| crystal | space group | method | calculated band-gap energy [eV] |
|---|---|---|---|
| rhombohedral BaSn3O4 | R3m | DFT-HSE06 | 1.89 |
| tetragonal MgIn2SnSb4 | I-42m | HSEsol | 0.75 |
| tetragonal Ba2ZrS4 | P42/ncm | TASK | 1.42 |
| tetragonal LiAg2In4 | P4/mmm | DFT-r2SCAN | 0.00 |